{"compound": "PtIrLa", "space_group": "Imma, orthorhombic", "method": "r2SCAN", "hyperbolic spectral bandwidth Δ(ħω) [eV]": 0.00, "mean interband ε″ (800–2500 nm)": 36}